Simulation summary

Task: estimate the HSE06 result for BNi3O5 in Pbam, No. 55.
Answer: theoretical minimum direct energy gap 1.75 eV, crystal density 5.47 g cm⁻³ and energy above the lowest-energy combination of other phases 2 meV per atom

Q: What does r²SCAN give for CdMg2S3 in Fdd2, No. 43?
A: The formation energy per atom is -1.37 eV atom⁻¹.

Task: estimate the RPBE against the same mixture relaxed again result for IrZnZr in Cmcm, No. 63 (compare: mixture).
Answer: RPBE energy relative to the mixture of competing phases -102 meV per atom

Task: estimate the HSE06 result for RhSbSe in P213, No. 198.
Answer: theoretical band gap 1.21 eV

Q: What does r²SCAN give for the (100) surface of LiBa4Mo2N7 in P2/c (remark: may be polar)?
A: The specific surface energy is 0.84 J/m2.

Task: estimate the r²SCAN result for InWO4 in Cmmm.
Answer: crystal density 8.31 g cm⁻³, energy above the lowest-energy combination of other phases 53 meV per atom and atomization energy per atom 5.65 eV atom⁻¹

Q: What does a hydrogen-like model (on r²SCAN's band mass) give for an interstitial chlorine atom in CuGaOS in P21/c, No. 14 (remark: a hydrogen-like estimate)?
A: The acceptor energy level EA measured from the top of the valence band is 0.13 eV and the energy separation between the deepest defect level and the nearest band edge is 0.13 eV.

Q: What does r²SCAN give for In5Mg2 in C2/c, No. 15?
A: The shear modulus of elasticity is 4 GPa and the elastic modulus (E) is 13 GPa.

Q: What does r²SCAN give for O14SnTi3Y4(10-11) surface in R-3m, No. 166 (remark: may be polar)?
A: The specific surface energy is 1.55 J/m2.

Q: What does r²SCAN give for BiScSe3 in P21/m, No. 11?
A: The clamped-ion permittivity ε∞ computed with the r2SCAN functional is 10.15.

Task: estimate the r²SCAN+rVV10 result for BiMoO4 in P21/c, No. 14.
Answer: total magnetic moment per atom 0.17 μB/atom

Q: What does HSE06 give for Gd2O5Zr in P21/c, No. 14?
A: The theoretical minimum direct energy gap is 5.48 eV and the theoretical Eg^SOC is 5.48 eV.